We ran GGA-PBE on the neutral Ga vacancy in GaN (gallium nitride) (periodic cell with 36 atoms) and found that its total magnetization of the cell is 2.992 Bohr magnetons and its largest local magnetic moment (spin contribution) is 0.238 Bohr magnetons.